Compound; System; Theory; Remark; Result
Ni at the Σ3 (112)[1-10] symmetric tilt grain boundary of bcc Mo; solute coverage of one atom per 0.73 nm²; PBEsol; the same calculation in r2SCAN missed its lab check; segregation energy at the most stable site, relative to a substitutional site in bulk Mo (negative = favorable segregation) -0.41 eV
gaseous P(SH)2; name: bis(sulfanyl)phosphorus; ωB97M-V without VV10//ωB97X-D3(BJ); -; permanent dipole moment 0.93 D
self-trapped holes (a peroxide at charge +2) in amorphous In-Ga-Zn oxide (In:Ga:Zn = 2:3:1); on atoms within a few Å of an O site at the top of the valence band, originally bonded to Ga at 1.89 Å, Zn at 2.12 Å, In at 2.24 Å, In at 2.33 Å; HSE06 (relaxed in HSE06); "a learned potential made the glass; not checked against measurements, and a related check on crystals missed; one site in one model"; effective U of the defect -0.39 eV
bare TiN(100); ordered monolayer of the phosphonic acid C6H7O3P (R-PO(OH)2 → RPO3H* + ½ H2, R = phenyl), 4.48 molecules per nm², 2 per cell; r2SCAN+rVV10 on rev-vdW-DF2 geometries; not checked against measurements; "monolayer formation energy per molecule from the uncoated substrate and the vapor (negative values favorable) -3.63 eV; work function of the bare surface 2.79 eV"
a-InGaZnO (In:Ga:Zn = 2:1:3); "In atom (neighbours O at 2.10, 2.12, 2.16, 2.26 and 2.31 Å; nearest metal Ga at 3.10 Å; 2.56 Å from the defect) at interstitial H (charge +1; as a hydroxyl; nearest metals Ga at 2.4 Å, In at 2.6 Å, In at 2.7 Å, In at 2.8 Å and In at 3.1 Å)"; LAK ΔSCF on r2SCAN geometries; "not checked against measurements; a learned potential made the glass; without the cell's charged background, about 0.2 eV higher per unit of positive charge"; In 3d chemical shift in binding energy, referenced to the average of all In sites in the defect-free film 0.57 eV
O on Sb's site in free-standing monolayer antimonene (buckled honeycomb); -; dielectric-dependent range-separated hybrid r2SCAN; such values missed their lab check; "donor level (+1/0) above E_v 0.31 eV; donor level (+1/0) below E_c 2.22 eV; CTL (+1/0) w.r.t. vacuum -5.32 eV; acceptor level (0/-1) above E_v 1.72 eV; acceptor level (0/-1) below E_c 0.81 eV; CTL (0/-1) w.r.t. vacuum -3.91 eV"
wurtzite Al0.67Sc0.33N with Gd on 4.17% of the cation sites; stress-free, one quasi-random Al30Sc16Gd2N48 cell, lowest unconstrained path found for polarization reversal in 48 formula units; PBEsol; not checked against measurements; transition-state energy for polarization switching, relative to the initial polar state 59.9 meV per formula unit
electron-impact ion-pair formation from gas-phase MoCl(CO)5 giving Mo(CO)5⁺ and Cl⁻; -; r2SCAN-D4//ωB97X-D3(BJ); not checked against measurements; E_th (thermochemical, 0 K) 7.49 eV
the MnP-type PtSi(010) / 7.5 F atoms per nm² / MnP-type PtSi(010) junction; listed from the bottom up, close-packed rows parallel; PBEsol + SOC + Landauer transport; "the same calculation in r2SCAN missed its lab check on sharp joins of pure metals; an idealized interface"; "areal resistance 4.14 fΩ m²; R̄ 62.6 %; Landauer G/A 0.1510 ×10¹⁵ S/m²"
Si(100)-(2×1) slab fully F-capped at the dimers, one F per dimer atom; "etch step (*Si)SiF3 → *SiF + SiF2(g) (SiF2 leaving; once the site has reacted with 2 F2; Ge in place of one of the site's Si neighbours), lateral cell area of 1.18 nm²"; r2SCAN+rVV10; not checked against measurements; reaction energy with the products still adsorbed 2.26 eV
(Lu, Nb)-codoped t-HfO2 (P42/nmc) with dopants on 3.12% and 3.12% of cation sites, respectively; zero pressure, one Hf30LuNbO64 SQS; r²SCAN; the same calculation in r2SCAN+rVV10 missed its lab check; relative energy with respect to the ferroelectric Pca2_1 phase 72.2 meV per formula unit
gas-phase dissociation TiMeCl2⁻ → TiMeCl⁻ + Cl; -; ωB97M-V//ωB97X-D3(BJ); "not checked against measurements; a ground state's spin is unsure"; dissociation energy at 0 K 5.37 eV
amorphous HfO2 with 6.7 OH per nm²; etch step *Hf + *OH + HI(g) → *Hf-I + H2O(g) (HI turning OH into H2O), 1.19 nm² cell; r2SCAN+rVV10; one patch of a glass that a learned potential made; r(Hf–I) for the newly formed bond, product 2.93 Å
reaction Cu(acac)2(g) + 2 [AlI3]2(g) + 4 H2(g) → CuAl2(s) + 2 Al(acac)I2(g) + 8 HI(g); acac: acetylacetonate; r2SCAN+rVV10//rev-vdW-DF2; this method missed its lab check, putting depositions too far uphill; "electronic energy change of the reaction, ΔE 3.81 eV; free energy of reaction, ΔG_r, at 200 °C and a partial pressure of 1 bar for each gas 1.43 eV; free energy of reaction, ΔG_r, at 300 °C and a partial pressure of 1 bar for each gas 0.99 eV; free energy of reaction, ΔG_r, at 400 °C and a partial pressure of 1 bar for each gas 0.56 eV"
gaseous PH2(NEtMe); name: (ethylmethylamino)phosphine; r2SCAN-D4//ωB97X-D3(BJ); not checked against measurements; "VIE 8.29 eV; adiabatic IP 7.47 eV"
gaseous AlCl2(AsH3); name: (arsine)dichloroaluminium; ωB97X-D3(BJ); -; "ZPVE 0.757 eV; lowest harmonic vibrational frequency 54 1/cm; highest harmonic frequency ω_max 2350 1/cm"